Calculated properties

Crystal & System & Method & Nearest-neighbour H–Ta distance, charge state +1 [Å] & off-center displacement of H (charge state +1) [Å] & Nearest-neighbour H–Ta distance, charge state 0 [Å] & off-center displacement of H (charge state 0) [Å] \\
\hline
B-Ta2O5 & hydrogen substitutional on oxygen (HO), 8f site, 2-fold Ta coordination, ⟨d⟩ = 1.92 Å & DD-RSH-CAM & 1.95 & 0.11 & 1.91 & 0.09 \\